Simulation summary

compound	method	remark	result
amorphous Al2O3-ZrO2 (27.6 mol% ZrO2, balance Al2O3)	r²SCAN+rVV10	a learned potential made the glass	Born effective charge averaged over Al atoms 2.84 e; Born effective charge averaged over O atoms -1.98 e; Born effective charge averaged over Zr atoms 4.63 e
amorphous Ta2O5-doped HfO2 (11.7 mol% Ta2O5)	r²SCAN+rVV10	a learned potential made the glass	Born effective charge averaged over Hf atoms 5.07 e; Born effective charge averaged over O atoms -2.49 e; Born effective charge averaged over Ta atoms 6.00 e
amorphous As2Te3	r²SCAN+rVV10	a learned potential made the glass	Born effective charge averaged over As atoms 0.73 e; Born effective charge averaged over Te atoms -0.48 e
amorphous SiO2-Y2O3-La2O3-ZrO2 (molar ratio 65:15.9:11.5:7.6)	r²SCAN+rVV10	a learned potential made the glass	Born effective charge averaged over La atoms 4.03 e; Born effective charge averaged over O atoms -2.01 e; Born effective charge averaged over Si atoms 3.24 e; Born effective charge averaged over Y atoms 3.70 e; Born effective charge averaged over Zr atoms 4.70 e
amorphous As31Se31S27Si11	r²SCAN+rVV10	a learned potential made the glass	Born effective charge averaged over As atoms 1.34 e; Born effective charge averaged over S atoms -1.37 e; Born effective charge averaged over Se atoms -1.07 e; Born effective charge averaged over Si atoms 2.52 e
amorphous HfO2-doped Al2O3 (13.1 mol% HfO2)	r²SCAN+rVV10	a learned potential made the glass	Born effective charge averaged over Al atoms 2.79 e; Born effective charge averaged over Hf atoms 4.44 e; Born effective charge averaged over O atoms -1.89 e
amorphous Hf62Sc38 oxide	r²SCAN+rVV10	a learned potential made the glass	Born effective charge averaged over Hf atoms 4.94 e; Born effective charge averaged over O atoms -2.50 e; Born effective charge averaged over Sc atoms 3.81 e
amorphous In0.65Ga0.35O1.5	r²SCAN+rVV10	a learned potential made the glass	Born effective charge averaged over Ga atoms 2.95 e; Born effective charge averaged over In atoms 3.26 e; Born effective charge averaged over O atoms -2.10 e
amorphous Se54Sb27Ge19	r²SCAN+rVV10	a learned potential made the glass	Born effective charge averaged over Ge atoms 2.26 e; Born effective charge averaged over Sb atoms 2.33 e; Born effective charge averaged over Se atoms -1.99 e
amorphous Ti80Nb14Pb6 oxide	r²SCAN+rVV10	a learned potential made the glass	Born effective charge averaged over Nb atoms 6.50 e; Born effective charge averaged over O atoms -2.67 e; Born effective charge averaged over Pb atoms 3.56 e; Born effective charge averaged over Ti atoms 5.32 e
amorphous SiO0.55N0.97	r²SCAN+rVV10	a learned potential made the glass	Born effective charge averaged over N atoms -2.30 e; Born effective charge averaged over O atoms -1.93 e; Born effective charge averaged over Si atoms 3.29 e
amorphous ZrO2-Sc2O3-Ta2O5-MgO (molar ratio 59.2:19.1:12.5:9.2)	r²SCAN+rVV10	a learned potential made the glass	Born effective charge averaged over Mg atoms 2.23 e; Born effective charge averaged over O atoms -2.50 e; Born effective charge averaged over Sc atoms 3.89 e; Born effective charge averaged over Ta atoms 5.95 e; Born effective charge averaged over Zr atoms 5.14 e
amorphous B2O3/Li2O-doped SiO2 (6.1 mol% B2O3 and 5.6 mol% Li2O)	r²SCAN+rVV10	a learned potential made the glass	Born effective charge averaged over B atoms 2.13 e; Born effective charge averaged over Li atoms 1.05 e; Born effective charge averaged over O atoms -1.59 e; Born effective charge averaged over Si atoms 3.19 e
amorphous Al0.67Hf0.17La0.16O0.76N0.55	r²SCAN+rVV10	a learned potential made the glass	Born effective charge averaged over Al atoms 2.66 e; Born effective charge averaged over Hf atoms 4.38 e; Born effective charge averaged over La atoms 4.13 e; Born effective charge averaged over N atoms -2.65 e; Born effective charge averaged over O atoms -2.27 e
amorphous HfO2-Nb2O5-Y2O3-SiO2 (molar ratio 50.7:20.4:20.4:8.5)	r²SCAN+rVV10	a learned potential made the glass	Born effective charge averaged over Hf atoms 5.08 e; Born effective charge averaged over Nb atoms 5.74 e; Born effective charge averaged over O atoms -2.44 e; Born effective charge averaged over Si atoms 3.52 e; Born effective charge averaged over Y atoms 3.99 e
amorphous Si0.41C0.27H0.32 (2.045 g/cc)	r²SCAN+rVV10	a learned potential made the glass; the alloy has partly unmixed	Born effective charge averaged over C atoms -2.40 e; Born effective charge averaged over H atoms -0.51 e; Born effective charge averaged over Si atoms 1.96 e
amorphous In0.76Zn0.24O1.38	r²SCAN+rVV10	a learned potential made the glass	Born effective charge averaged over In atoms 3.22 e; Born effective charge averaged over O atoms -2.15 e; Born effective charge averaged over Zn atoms 2.16 e
amorphous In2O3-HfO2-SiO2-GeO2 (molar ratio 33.3:36:22.7:8)	r²SCAN+rVV10	a learned potential made the glass	Born effective charge averaged over Ge atoms 3.47 e; Born effective charge averaged over Hf atoms 4.84 e; Born effective charge averaged over In atoms 3.32 e; Born effective charge averaged over O atoms -2.14 e; Born effective charge averaged over Si atoms 3.37 e
amorphous Ta2O5-TiO2-Nb2O5 (molar ratio 40.9:54:5.1)	r²SCAN+rVV10	a learned potential made the glass	Born effective charge averaged over Nb atoms 6.09 e; Born effective charge averaged over O atoms -2.55 e; Born effective charge averaged over Ta atoms 6.35 e; Born effective charge averaged over Ti atoms 5.05 e
amorphous La0.54Hf0.46O1.37N0.24	r²SCAN+rVV10	a learned potential made the glass	Born effective charge averaged over Hf atoms 4.61 e; Born effective charge averaged over La atoms 4.18 e; Born effective charge averaged over N atoms -3.17 e; Born effective charge averaged over O atoms -2.65 e
amorphous Si28Ga10Se62	r²SCAN+rVV10	a learned potential made the glass	Born effective charge averaged over Ga atoms 2.13 e; Born effective charge averaged over Se atoms -1.29 e; Born effective charge averaged over Si atoms 2.10 e
amorphous Ta2O5-ZrO2 (molar ratio 52.7:47.3)	r²SCAN+rVV10	a learned potential made the glass	Born effective charge averaged over O atoms -2.51 e; Born effective charge averaged over Ta atoms 6.08 e; Born effective charge averaged over Zr atoms 5.39 e
amorphous Zn51Sn28Ga21 oxide	r²SCAN+rVV10	a learned potential made the glass	Born effective charge averaged over Ga atoms 2.96 e; Born effective charge averaged over O atoms -2.04 e; Born effective charge averaged over Sn atoms 3.98 e; Born effective charge averaged over Zn atoms 2.16 e
amorphous Si0.6Al0.4O1.67N0.09	r²SCAN+rVV10	a learned potential made the glass	Born effective charge averaged over Al atoms 2.70 e; Born effective charge averaged over N atoms -1.99 e; Born effective charge averaged over O atoms -1.68 e; Born effective charge averaged over Si atoms 3.18 e
amorphous Al0.5Si0.5O1.29N0.3	r²SCAN+rVV10	a learned potential made the glass	Born effective charge averaged over Al atoms 2.79 e; Born effective charge averaged over N atoms -2.10 e; Born effective charge averaged over O atoms -1.80 e; Born effective charge averaged over Si atoms 3.17 e
amorphous In2O3-SiO2-SnO2 (molar ratio 43.9:40.3:15.8)	r²SCAN+rVV10	a learned potential made the glass	Born effective charge averaged over In atoms 3.25 e; Born effective charge averaged over O atoms -1.97 e; Born effective charge averaged over Si atoms 3.27 e; Born effective charge averaged over Sn atoms 3.90 e
amorphous Al79B21 oxide	r²SCAN+rVV10	a learned potential made the glass	Born effective charge averaged over Al atoms 2.78 e; Born effective charge averaged over B atoms 2.23 e; Born effective charge averaged over O atoms -1.78 e
amorphous Ta56Ga30Hf14 oxide	r²SCAN+rVV10	a learned potential made the glass	Born effective charge averaged over Ga atoms 3.22 e; Born effective charge averaged over Hf atoms 5.03 e; Born effective charge averaged over O atoms -2.30 e; Born effective charge averaged over Ta atoms 5.73 e
amorphous B2O3-SiO2-Y2O3 (molar ratio 28:48.5:23.5)	r²SCAN+rVV10	a learned potential made the glass	Born effective charge averaged over B atoms 2.25 e; Born effective charge averaged over O atoms -1.81 e; Born effective charge averaged over Si atoms 3.27 e; Born effective charge averaged over Y atoms 3.62 e
amorphous B2O3-Al2O3-GeO2-SiO2 (molar ratio 45.5:19.8:19.8:14.9)	r²SCAN+rVV10	a learned potential made the glass; the cells have voids	Born effective charge averaged over Al atoms 2.75 e; Born effective charge averaged over B atoms 2.19 e; Born effective charge averaged over Ge atoms 3.20 e; Born effective charge averaged over O atoms -1.57 e; Born effective charge averaged over Si atoms 3.25 e
amorphous Al58Si42 oxynitride with 18% N	r²SCAN+rVV10	a learned potential made the glass	Born effective charge averaged over Al atoms 2.74 e; Born effective charge averaged over N atoms -2.10 e; Born effective charge averaged over O atoms -1.79 e; Born effective charge averaged over Si atoms 3.14 e
amorphous Lu2O3-doped HfO2 (7 mol% Lu2O3)	r²SCAN+rVV10	a learned potential made the glass	Born effective charge averaged over Hf atoms 4.96 e; Born effective charge averaged over Lu atoms 3.84 e; Born effective charge averaged over O atoms -2.48 e